| Formula | System | Theory | Remark | C_Q(¹¹⁵In) [MHz] | Electric field gradient asymmetry parameter |
|---|---|---|---|---|---|
| amorphous InGaZnO4 of low density (5.53 g/cm³) | In atom (bonded to 5 O at 2.03 to 2.40 Å), defect-free, quenched sample 1 | DFT (r2SCAN) | such values missed their lab check, which had only other elements; a learned potential made the glass; the sign means little, as η is near 1 | 256 | 0.96 |